DFT results

r2SCAN+rVV10 predicts that NdSI in P4/nmm, No. 129 (remark: 4f moments left out) has a magnetic moment per atom of 0.00 μB per atom. r2SCAN meta-GGA predicts that NbMo₆S₈ in P1, No. 1 has a magnetic moment per atom of 0.00 μB per atom. r2SCAN+rVV10 predicts that CsIr₄Al₃Sb in P4/nmm, No. 129 has a magnetic moment per atom of 0.00 μB per atom. r2SCAN meta-GGA gives Na₄MgAl₂SnO₈ in C2, No. 5 a magnetic moment per atom of 0.00 μB per atom.